Compound  Case  Method  Remark  Result
TS2 (In(OH)2(H2O)-OIn(OH)2(H2O) + HBr, In–O cleavage, In2O3 cluster model, aq.)  3 further explicit waters, etchant at 1 mol/L, its parts already together, a path on which the metal first binds the new group; at this point: In-O breaks  ωB97M-V/SMD//B3LYP-D4  -  Wiberg index of the scissile In–O bond to the leaving group 0.08; IAO net charge q(In) of the central atom 1.40 e; IAO charge on the leaving O -0.91 e
transition state in the aqueous cleavage of the In-O bond of In(OH)2(H2O)-OZn(OH)(H2O)2 (a cluster model of an oxide of In, Ga, Zn or Sn, such as IGZO or ITO) by water  3 further explicit waters, in pure water, hydrolysis; at this point: In-O breaks  ωB97M-V/SMD//B3LYP-D4  -  Wiberg index of the scissile In–O bond to the leaving group 0.10; IAO net charge q(In) of the central atom 1.57 e; IAO charge on the leaving O -1.06 e
the first transition state in the aqueous cleavage of the In-O bond of In(OH)2(H2O)-OSn(OH)3 (a cluster model of an oxide of In, Ga, Zn or Sn, such as IGZO or ITO) by H3PO4  3 further explicit waters, etchant at 1 mol/L, a path on which the metal first binds the new group; at this point: In-O forms  ωB97M-V/SMD//B3LYP-D4  -  Wiberg index of the scissile In–O bond to the leaving group 0.34; IAO net charge q(In) of the central atom 1.64 e; IAO charge on the leaving O -0.84 e; Wiberg index for the partially formed In-O bond 0.08
intermediate in the aqueous cleavage of the In-O bond of In(OH)2(H2O)-OSn(OH)3 (a cluster model of an oxide of In, Ga, Zn or Sn, such as IGZO or ITO) by H3PO4  3 further explicit waters, etchant at 1 mol/L, a path on which the metal first binds the new group; at this point: with the bond whole and a new group other than water on the metal  ωB97M-V/SMD//B3LYP-D4  -  Wiberg index of the scissile In–O bond to the leaving group 0.38; IAO net charge q(In) of the central atom 1.60 e; IAO charge on the leaving O -0.89 e
intermediate in the aqueous cleavage of the In-O bond of In(OH)2(H2O)-OIn(OH)2(H2O) (a cluster model of In2O3) by HF with H3O⁺  3 further explicit waters, etchant at 1 mol/L, its parts already together, a path on which the metal first binds the new group; at this point: with the bond whole and a new group other than water on the metal  ωB97M-V/SMD//B3LYP-D4  -  Wiberg index of the scissile In–O bond to the leaving group 0.38; IAO net charge q(In) of the central atom 1.64 e; IAO charge on the leaving O -0.90 e; In-F Wiberg bond order (new bond) 0.46
first transition state in the aqueous cleavage of the In-O bond of In(OH)2(H2O)-OZn(OH)(H2O)2 (a cluster model of an oxide of In, Ga, Zn or Sn, such as IGZO or ITO) by F⁻  3 further explicit waters, etchant at 1 mol/L, a path on which the metal first binds the new group; at this point: In-F forms  ωB97M-V/SMD//B3LYP-D4  -  Wiberg index of the scissile In–O bond to the leaving group 0.45; IAO net charge q(In) of the central atom 1.57 e; IAO charge on the leaving O -1.04 e; Wiberg index for the partially formed In-F bond 0.08
the third transition state in the aqueous cleavage of the In-O bond of [In(OH)3-OSi(OH)3]⁻ (a cluster model of a silicate of In) by HF2⁻  3 further explicit waters, etchant at 1 mol/L, a path on which the metal first binds the new group; at this point: 2 H transfers  ωB97M-V/SMD//B3LYP-D4  continuum solvation is poor at so high a charge  Wiberg index of the scissile In–O bond to the leaving group 0.23; IAO net charge q(In) of the central atom 1.56 e; IAO charge on the leaving O -0.92 e
second transition state in the aqueous cleavage of the In-O bond of In(OH)2(H2O)-OSi(OH)3 (a cluster model of a silicate of In) by HF  3 further explicit waters, etchant at 1 mol/L, a path on which the metal first binds the new group; at this point: 2 H transfers  ωB97M-V/SMD//B3LYP-D4  -  Wiberg index of the scissile In–O bond to the leaving group 0.27; IAO net charge q(In) of the central atom 1.62 e; IAO charge on the leaving O -0.92 e
TS1 for In–O cleavage by HF in the In2O3 cluster model In(OH)F(H2O)-OIn(OH)2(H2O) in aqueous solution  3 further explicit waters, etchant at 1 mol/L, a path on which the metal first binds the new group; at this point: In-F forms  ωB97M-V/SMD//B3LYP-D4  -  Wiberg index of the scissile In–O bond to the leaving group 0.38; IAO net charge q(In) of the central atom 1.64 e; IAO charge on the leaving O -0.90 e; Wiberg index for the partially formed In-F bond 0.09
second intermediate in the aqueous cleavage of the In-O bond of In(OH)2(H2O)-OIn(OH)2(H2O) (a cluster model of In2O3) by oxalic acid  3 further explicit waters, etchant at 1 mol/L, a path on which the metal first binds the new group; at this point: with the bond whole and a new group other than water on the metal  ωB97M-V/SMD//B3LYP-D4  -  Wiberg index of the scissile In–O bond to the leaving group 0.34; IAO net charge q(In) of the central atom 1.58 e; IAO charge on the leaving O -0.87 e
first transition structure for scission of the In-O bond of In(OH)2(H2O)-OIn(OH)2(H2O), a molecular model of In2O3, by the F⁻ ion in water  3 further explicit waters, etchant at 1 mol/L, a path on which the metal first binds the new group; at this point: In-F forms  ωB97M-V/SMD//B3LYP-D4  -  Wiberg index of the scissile In–O bond to the leaving group 0.43; IAO net charge q(In) of the central atom 1.62 e; IAO charge on the leaving O -0.92 e; Wiberg index for the partially formed In-F bond 0.09
the third transition state in the aqueous cleavage of the In-O bond of In(OH)2(H2O)-OSi(OH)3 (a cluster model of a silicate of In) by F⁻  3 further explicit waters, etchant at 1 mol/L, a path on which the metal first binds the new group; at this point: In-O breaks  ωB97M-V/SMD//B3LYP-D4  -  Wiberg index of the scissile In–O bond to the leaving group 0.06; IAO net charge q(In) of the central atom 1.63 e; IAO charge on the leaving O -0.91 e
first transition state in the aqueous cleavage of the In-O bond of In(OH)2(H2O)-OGa(OH)2(H2O) (a cluster model of an oxide of In, Ga, Zn or Sn, such as IGZO or ITO) by F⁻  3 further explicit waters, etchant at 1 mol/L, a path on which the metal first binds the new group; at this point: In-F forms  ωB97M-V/SMD//B3LYP-D4  -  Wiberg index of the scissile In–O bond to the leaving group 0.35; IAO net charge q(In) of the central atom 1.58 e; IAO charge on the leaving O -0.88 e; Wiberg index for the partially formed In-F bond 0.07
the first transition state in the aqueous cleavage of the In-O bond of [In(OH)3-OSi(OH)3]⁻ (a cluster model of a silicate of In) by HF  3 further explicit waters, etchant at 1 mol/L, a path on which the metal first binds the new group; at this point: In-F forms  ωB97M-V/SMD//B3LYP-D4  -  Wiberg index of the scissile In–O bond to the leaving group 0.52; IAO net charge q(In) of the central atom 1.60 e; IAO charge on the leaving O -1.08 e; Wiberg index for the partially formed In-F bond 0.09
second transition state in the aqueous cleavage of the In-O bond of In(OH)2(H2O)-OIn(OH)2(H2O) (a cluster model of In2O3) by acetic acid  3 further explicit waters, etchant at 1 mol/L, a path on which the metal first binds the new group; at this point: In-O forms and In-O breaks  ωB97M-V/SMD//B3LYP-D4  -  Wiberg index of the scissile In–O bond to the leaving group 0.10; IAO net charge q(In) of the central atom 1.56 e; IAO charge on the leaving O -0.92 e; Wiberg index for the partially formed In-O bond 0.27
aqueous In(OH)2(H2O)-OSi(OH)3  before any attack on the bond shown by the dash  ωB97M-V/SMD//B3LYP-D4  -  Wiberg index of the scissile In–O bond to the leaving group 0.50; IAO net charge q(In) of the central atom 1.67 e; IAO charge on the leaving O -1.08 e; energy of the highest occupied molecular orbital -10.800 eV; LUMO level (possibly a diffuse orbital) 0.051 eV